Simulation summary

| Crystal | Space group | Method | Remark | ΔEf [eV per atom] |
|---|---|---|---|---|
| Ga2HfNi4Y | P-6m2 | r2SCAN+rVV10 | - | -0.57 |
| GeMoSi3V | Cm | PBEsol | - | -0.47 |
| AuF6Mn | R-3 | LDA | doubtful: it includes the strain energy of another functional's geometry | -1.84 |
| Cd6ZnTe7 | R3m | PET-OMat-S (machine-learned potential) | - | -0.46 |
| CuMg4Rh | I422 | MACE-MPA-0 (machine-learned potential) | - | -0.28 |
| ordered In0.5Al0.5P0.75As0.25 | P-4m2 | OFR2 | - | -0.46 |
| C2GeSi | P3m1 | PBEsol | - | 0.65 |
| CdCu2S2SiTe2 | C2 | LDA | - | -0.35 |